Calculated properties

[rSCAN] Ag5AuSn2 (Pmm2), cell parameters taken from Ag5CuSn2: computed band gap = 0.0 eV
[DFT (PBEsol)] PbTiO2S (Pmm2): lattice constant a = 3.738 Å, lattice constant b = 4.867 Å, lattice constant c = 4.373 Å, density = 6.661 g/cm³, mean distance to the nearest neighbour = 2.114 Å
[DFT (PBEsol)] W3Ti (R-3m): density = 15.97 g/cm³, mean distance to the nearest neighbour = 2.717 Å, lattice constant a = 8.859 Å, lattice constant c = 2.751 Å, mean distance from the Ti site to its 8 nearest neighbours = 2.725 Å
[PBE0@PBE] AlB5N6 (R32), ε_biax = +2% in the (0001) plane, all other strains zero: computed smallest direct gap = 5.787 eV
[DFT (PBE)] LiSbTe2 (R3m): volume = 37 Å³ per atom
[DFT (PBEsol)] V3Zn (Pmm2): density of states within about 0.2 eV of the Fermi level = 1.199 states/eV per atom
[optB86b-vdW] CrWB4 (P-6m2) (remark: doubtful: it includes the strain energy of another functional's geometry): formation energy = -0.4 eV per atom
[GFN1-xTB (tight binding)] SnSi5C6 (P3m1): elastic constant C13 = 82.39 GPa, elastic constant C33 = 425.4 GPa, elastic constant C44 = 96.85 GPa